CuKCl2 [I-42d]
functional: r2SCAN meta-GGA
a-axis length: 7.116 Å
lattice parameter c: 7.574 Å
theoretical density: 3.006 g/cm3
mean nearest-neighbor separation: 2.529 Å
distance from chlorine to the closest atom in its first coordination shell: 2.331 Å
d_max from Cl to its first coordination shell: 2.331 Å

PtSnZr2Se8 [P3m1]
functional: rVV10
volume: 25.2 Å³ per atom